{"compound": "C₁₃H₄O₂S₅", "space_group": "P1̄, no. 2", "method": "r2SCAN+rVV10", "energy of formation [eV per atom]": 0.04}